Q: What does r2SCAN, averaged at 300 K, over all directions give for Ga4 Ge1 Sb2 Se1 [I-42m, tetragonal]?
A: The mean hole mass is 0.36 mₑ.

Q: What does r2SCAN, without spin-orbit coupling, averaged at 300 K, over all directions give for chalcopyrite AgGaS2 [I-42d, tetragonal]?
A: The mean hole mass is 1.01 mₑ.

Task: estimate the a calculation of effective masses (r2SCAN on HSE06+D3's structure, without spin-orbit coupling) result for GeIBr [R-3m].
Answer: mean hole mass 1.83 mₑ, hole mass in the lightest direction 1.20 mₑ, hole mass in the heaviest direction 2.48 mₑ, density-of-states mass of the holes 4.06 mₑ, holes' distance to the next band at their edge 0.66 eV and holes' least distance to the next band, among the states near their edge 0.07 eV

Q: What does a calculation of effective masses (r2SCAN on HSE06+D3's structure, without spin-orbit coupling) give for Ga1 Sb1 Se3 [Pnma, orthorhombic]?
A: The mean hole mass is 0.81 mₑ, the hole mass in the lightest direction is 0.39 mₑ, the hole mass in the heaviest direction is 2.24 mₑ, the density-of-states mass of the holes is 1.45 mₑ, the holes' distance to the next band at their edge is 0.12 eV and the holes' least distance to the next band, among the states near their edge is 0.00 eV.

Q: What does r2SCAN+rVV10, averaged at 300 K give for O10 Sc2 Se3 [P2_1/c, monoclinic]?
A: The mean hole mass is 5.26 mₑ.

Q: What does r2SCAN, averaged at 300 K, over all directions give for ilmenite CdSnO3 [R-3, rhombohedral]?
A: The mean hole mass is 3.81 mₑ.

Q: What does r2SCAN, averaged at 300 K, over all directions give for Pb(OH)Cl [Pnma]?
A: The mean hole mass is 1.64 mₑ.

Q: What does r2SCAN, averaged at 300 K, over all directions give for Ge1 Li2 S4 Sn1 [Cm, monoclinic]?
A: The mean hole mass is 0.67 mₑ.

Task: estimate the r2SCAN, averaged at 300 K, over all directions result for rubicline (RbAlSi3O8).
Answer: mean hole mass 8.03 mₑ

Task: estimate the r2SCAN+rVV10, averaged at 300 K result for KTlGeSe3 [C2/m].
Answer: mean hole mass 1.17 mₑ

Q: What does a calculation of effective masses (r2SCAN on HSE06's structure, without spin-orbit coupling) give for MgHgTe2 [R3m]?
A: The mean hole mass is 0.56 mₑ, the hole mass in the lightest direction is 0.40 mₑ, the hole mass in the heaviest direction is 2.40 mₑ, the density-of-states mass of the holes is 1.30 mₑ, the holes' distance to the next band at their edge is 0.00 eV and the holes' least distance to the next band, among the states near their edge is 0.00 eV.

Q: What does a calculation of effective masses (r2SCAN on HSE06's structure, without spin-orbit coupling) give for Cu3TaTe2Se2 [Cmm2]?
A: The mean hole mass is 0.59 mₑ, the hole mass in the lightest direction is 0.45 mₑ, the hole mass in the heaviest direction is 0.88 mₑ, the density-of-states mass of the holes is 0.59 mₑ, the holes' distance to the next band at their edge is 0.08 eV and the holes' least distance to the next band, among the states near their edge is 0.00 eV.

Task: estimate the r2SCAN, averaged at 300 K, over all directions result for CaMoN3 [C2/m].
Answer: mean hole mass 2.65 mₑ

Q: What does r2SCAN, averaged at 300 K, over all directions give for Te1 Zn1 [F-43m, cubic]?
A: The mean hole mass is 0.51 mₑ.
Measurements on it find a hole mass of 0.6 m_e (300 K).

Task: estimate the r2SCAN+rVV10, without spin-orbit coupling, averaged at 300 K, over all directions result for Ge1 In1 Se1 [R-3m, rhombohedral].
Answer: mean hole mass 0.20 mₑ

Task: estimate the r2SCAN+rVV10, averaged at 300 K result for Mo1 O12 Se3 Y2 [P-1, triclinic].
Answer: mean hole mass 4.82 mₑ

Task: estimate the r2SCAN, averaged at 300 K, over all directions result for thortveitite-type In2Ge2O7 [C2/m].
Answer: mean hole mass 3.24 mₑ

Q: What does r2SCAN+rVV10, averaged at 300 K give for Bi1 Mg2 Na3 O6 [C2/m, monoclinic]?
A: The mean hole mass is 4.79 mₑ.

Task: estimate the r2SCAN+rVV10, averaged at 300 K result for CdGe2I6 [P-31m].
Answer: mean hole mass 1.30 mₑ

Task: estimate the r2SCAN, averaged at 300 K, over all directions result for SrBi2O6 [P-31m].
Answer: mean hole mass 5.31 mₑ

Q: What does r2SCAN, averaged at 300 K, over all directions give for Lu2SiI2 [R-3m]?
A: The mean hole mass is 0.81 mₑ.

Q: What does r2SCAN+rVV10, without spin-orbit coupling, averaged at 300 K, over all directions give for MgBe2P2 [P-3m1]?
A: The mean hole mass is 0.64 mₑ.

Task: estimate the r2SCAN, averaged at 300 K, over all directions result for Ca2Mg2As2O [I4/mmm].
Answer: mean hole mass 0.57 mₑ

Task: estimate the r2SCAN, averaged at 300 K, over all directions result for Bi12 O20 Ru1 [I23, cubic].
Answer: mean hole mass 7.65 mₑ

Task: estimate the r2SCAN, averaged at 300 K, over all directions result for Al1 F5 Rb2 [P4/mmm, tetragonal].
Answer: mean hole mass 25.79 mₑ

Q: What does r2SCAN, without spin-orbit coupling, averaged at 300 K, over all directions give for Mg3 Mo4 Na2 O16 [P1, triclinic] (remark: or more)?
A: The mean hole mass is 50.00 mₑ.

Q: What does r2SCAN, without spin-orbit coupling, averaged at 300 K, over all directions give for Ag2AlBS4 [I-4]?
A: The mean hole mass is 1.15 mₑ.

Q: What does r2SCAN, without spin-orbit coupling, averaged at 300 K, over all directions give for Ba2 O6 Te1 Zn1 [Fm-3m, cubic]?
A: The mean hole mass is 2.21 mₑ.

Q: What does r2SCAN+rVV10, averaged at 300 K give for In1 K1 Te2 [I4/mcm, tetragonal]?
A: The mean hole mass is 0.69 mₑ.

Q: What does r2SCAN, without spin-orbit coupling, averaged at 300 K, over all directions give for YMoN2 [P-1]?
A: The mean hole mass is 0.93 mₑ.

Task: estimate the r2SCAN+rVV10, averaged at 300 K result for Hf1 Mo2 O8 [P-3m1, trigonal].
Answer: mean hole mass 4.12 mₑ

Q: What does r2SCAN+rVV10, averaged at 300 K give for F6 Sn1 Zr1 [Cmme, orthorhombic]?
A: The mean hole mass is 1.73 mₑ.